crystal	symmetry	case	functional	remark	result
ScGaAl	-	(001)-cut slab, ~8 Å thick, indexed on the ordered crystal's axes, outermost Ga replaced by Ge	PBEsol	doubtful	density of states within about 0.2 eV of the Fermi energy 0.674 states/eV per atom
RbKSe5	Cm	(010) surface, 21.0 Å film	PBEsol	-	E_vac − E_CBM 3.8 eV
(0 0 1)-oriented bismuth indate surface	Pnma	8.4 Å thick film	LDA	-	E_vac − E_CBM 3.2 eV
FePt2Sn4	P-1	Ni at the Fe position (Ni(Fe)), 1 out of 4	MACE-MPA-0 (machine-learned potential)	-	substitution energy E_sub -0.8 eV